First-principles data

HSE06 ΔSCF gives an N atom (bonded to 1 H at 1.03 Å and 3 Si at 1.91 to 1.95 Å; bonded to the added H; 0.8 Å into the 4H-SiC from the interface at the C face (000-1) of 4H-SiC) at interstitial H (charge +1; 0.2 Å into the amorphous SiO2 from the interface at the C face (000-1) of 4H-SiC) in a stack of nitrided SiO<sub>2</sub>/4H-SiC (polar faces) (remark: atoms' shifts narrowly missed their lab check; one small model of the interface) a N 1s core-level shift (CLS) referenced to the same atom in the defect-free cell of 2.72 eV. LC-ωPBE-D3(BJ)/SMD//B3LYP-D4 predicts that the aqueous cleavage of the Si-O bond of Si(OH)3-OH by OH⁻ with N(CH3)4⁺ (3 extra explicit H2O, [preassociated etchant] = 1 M, associative mechanism) (remark: this method missed its lab check) has a ΔG(separated reactants → reactant complex) at 25 °C of -12.8 kJ mol⁻¹, a first transition-state free energy referenced to the reactants at infinite separation (silicon–oxygen bond formation, 25 °C) of 38.6 kJ mol⁻¹, a relative Gibbs energy of the intermediate adduct (25 °C, separated reactants taken as zero) of 9.8 kJ mol⁻¹, a ΔG of TS2 vs. separated reactants (Si–O cleavage, 25 °C) of 40.3 kJ mol⁻¹ and a relative free energy of the product complex (PC) at 25 °C, with the sum of the isolated reactants set to zero of -14.8 kJ mol⁻¹.